4H-SiC [#186], Mg dopant on a Si site paired with F in an interstitial position, 4H polytype, charge +1, spin 1, on the quasi-cubic site of Si, about Cs symmetry, nucleus: C with 3 Si at 1.85 to 1.87 Å and 1 Mg at 2.12 Å, with the most spin, mean of 2 alike / PBEsol on HSE06 geometries / carbon-13 contact hyperfine coupling 16.1 MHz / b(¹³C) (where A∥ = a + 2b) 19.8 MHz / spin density integrated over the atom's Voronoi cell 0.423 electrons
C [#227], substitutional Be dopant paired with a substitutional Mg dopant, charge +1, spin 1/2, about Cs symmetry, nucleus: C with 3 C at 1.47 to 1.51 Å and 1 Mg at 2.06 Å, 2.84 Å from the atom with the most spin / DD-PBE0 on HSE06 geometries / carbon-13 contact hyperfine coupling -3.65 MHz / b(¹³C) (where A∥ = a + 2b) -11.0 MHz / spin density integrated over the atom's Voronoi cell -0.098 electrons
c-BN, C dopant on a B site paired with an O dopant on a N site, charge -1, spin 1/2, about Cs symmetry, nucleus: C with 2 N at 1.43 Å and 1 B at 1.58 Å, part of the defect and with the most spin / r²SCAN on HSE06 geometries (remark: in a test radical the isotropic part was over 25% off the all-electron value) / carbon-13 contact hyperfine coupling 368 MHz / b(¹³C) (where A∥ = a + 2b) 80.6 MHz